DFT results

* GeV$_{4}$Se$_{8}$ [I$\bar{4}$m2, no. 119]: r²SCAN principal EFG component V$_{zz}$ at the Ge site 0.33 ×10²¹ V/m², Ge-site field-gradient asymmetry parameter 0.00, magnitude of the Ge quadrupole coupling constant 1.58 MHz, Ge NQR frequency ν$_{NQR}$ (highest line) 0.263 MHz, principal EFG component V$_{zz}$ at the V site -2.84 ×10²¹ V/m², V-site field-gradient asymmetry parameter 0.74
* CaIrAl$_{2}$ [Cmcm, no. 63]: r²SCAN spectral width of the hyperbolic regime 0.00 eV, absorptive part ε$_{2}$ of the interband dielectric function averaged from 800 to 2500 nm 28
* CoFeF4 [P21/c]: r²SCAN+U elastic stiffness constant C$_{46}$ -23.9 GPa
* Zr$_{2}$Cu$_{2}$Ga$_{3}$ [Cmcm, no. 63]: r²SCAN absorptive part ε$_{2}$ of the interband dielectric function averaged from 800 to 2500 nm 38